Computed values

r2SCAN gives intermetallic Zr3Ti2Ga3 (P63/mcm, #193) a mean Bader basin volume (Zr) of 17.9 Å³, a mean Bader basin volume (Ti) of 12.4 Å³ and a mean Bader basin volume (Ga) of 23.7 Å³.
r2SCAN+rVV10 gives Ag2 S2 Sn1 Te2 Zn1 (Fmm2, #42) a bulk modulus of 54 GPa.
r2SCAN gives the rubidium potassium palladium fluoride RbK2PdF5 (P4/mbm, #127) a mean Bader basin volume (Rb) of 26.0 Å³, a mean Bader basin volume (K) of 18.0 Å³, a mean Bader basin volume (Pd) of 19.5 Å³ and a mean Bader basin volume (F) of 15.5 Å³.
r2SCAN gives intermetallic MoCrAl (I4mm, #107) a reflectance (450 nm) of 51 %, a reflectance (550 nm) of 57 %, a reflectance (633 nm) of 55 % and a reflectance (650 nm) of 55 %.
r2SCAN predicts that intermetallic MgTiRuIr (F-43m, #216) has an elastic constant (C11) of 323 GPa, an elastic constant (C12) of 136 GPa and an elastic constant (C44) of 90.1 GPa.
r2SCAN gives the calcium nickel boride CaNi2B2 (C2/c, #15) a formation energy of -0.4 eV per atom.
r2SCAN predicts that the strontium copper fluoride Sr2CuF6 (I4/mmm, #139) has a distance to the next valence band of its spin of 0.93 eV.
r2SCAN gives B1 Hf1 N3 Zr3 (Pm-3m, #221) a formation energy of -1.6 eV per atom.
r2SCAN gives LaZrAu2Ga2 (P-6m2) a formation energy of -0.8 eV per atom.
HSE06 gives MgAl(HPO4)(PO4)·2H2O (P21, #4) a calculated least direct gap of 7.28 eV and a calculated band gap with spin-orbit coupling of 7.20 eV.
r2SCAN shifted to the HSE06 gap predicts that As1 Mn2 P1 Sr1 (I4mm, #107) has a calculated onset above band gap of 0.22 eV, an onset of direct absorption at 10 per μm of 1.65 eV, a direct absorption at 589 nm of 19 per μm and an efficiency of an ideal solar cell 0.5 μm thick by direct absorption of 25.5 %.
r2SCAN predicts that the calcium iridium palladium nitride Ca2IrPdN (P4/mmm, #123) has a states at the Fermi level of 0.32 per eV per atom.
r2SCAN predicts that intermetallic Pu3Al (Pm-3m, #221) has a states at the Fermi level per eV per atom of its element (Pu 6d) of 0.31, a states at the Fermi level per eV per atom of its element (Pu 5f) of 0.42 and a states at the Fermi level per eV per atom of its element (Al 3p) of 0.28.
r2SCAN predicts that Th7Ru3 (P63mc) has a mean Bader charge (Th) of 0.81 e and a mean Bader charge (Ru) of -1.90 e.
r2SCAN+rVV10 predicts that C26H28Cl2CuN4O8 (P-1) has a Curie Weiss temperature of -1.3 K.
r2SCAN+U gives Mo1 O8 Rb1 S2 (P-3, #147) an electron mass (in the ab plane) of 6.0 m_e.
HSE06 gives La1 O24 P6 Ti4 (P1, #1) a calculated least direct gap of 1.41 eV.
r2SCAN gives the yttrium hafnium silicide Y2HfSi2 (P4/mbm, #127) a mean Bader basin volume (Y) of 16.2 Å³, a mean Bader basin volume (Hf) of 23.6 Å³ and a mean Bader basin volume (Si) of 26.8 Å³.
r2SCAN+U predicts that Ca1 Mn1 O12 P4 (C2/c, #15) has a volume of 13 Å³ per atom.
r2SCAN gives the barium silver gallium germanide Ba2Ag4Ga3Ge (P-4m2, #115) a volume of 23 Å³ per atom.
r2SCAN predicts that intermetallic BaMg6Ga4 (P-6m2, #187) has a wavelength (dip in reflectance) of 740 nm and a reflectance (dip in reflectance) of 59 %.
r2SCAN+U gives the yttrium aluminum chromium oxide Y3Al3Cr2O12 (Ia-3d, #230) an other spins edge below the valence band top of 1.39 eV and an other spins edge above the conduction band bottom of 0.40 eV.
r2SCAN+U+rVV10 gives the rubidium copper hafnium chloride RbCu2HfCl8 (P-1, #2) a net magnetic moment of 0.0 μB per atom.
r2SCAN+rVV10 gives the sodium dysprosium thulium telluride Na2DyTmTe4 (P2/m, #10) (remark: 4f levels left out) an energy above hull of 0.0 meV/atom, a density of 6.02 g/cm³ and a formation energy with spin-orbit coupling of -1.542 eV/atom.